Calculations on a neutral S monovacancy (site 3 of 4) in CsIn$_5$S$_8$ in C2/m (42-atom cell) with sX-LDA yield a computed width of the largest electronic gap close to E$_F$ of 1.188 eV and a computed occupied-unoccupied gap of 1.188 eV.